Simulation summary

1. tetragonal cesium azide: DFT (r2SCAN) E(VB) − E(VB−1) 0.00 eV
2. strontium ruthenium arsenide (SrRu2As2) in I4/mmm, no. 139: DFT (r2SCAN) bulk elastic modulus 84 GPa